Computed values

SnO2 (space group P3221) by hybrid DFT (HSE06) => computed direct band gap 3.435 eV [measured: SnO2 (P42/mnm): band gap = 3.47 eV (298 K)]